First-principles data

With HSE03, we obtain for Al8N4As3P in Cm a theoretical band gap of 0.00 eV. With HSE12+SOC, we obtain for the (110) surface of TiWCr2N2 in P4mm (4.1 Å film) a theoretical band gap of 0.00 eV. With SG4, we obtain for a free-standing 2D crystal of HfSn4S9Se in Cm (number of layers: 2) a theoretical band gap of 0.57 eV. Calculations on SbH4Br in P4/nmm with DSH yield a theoretical band gap of 5.33 eV.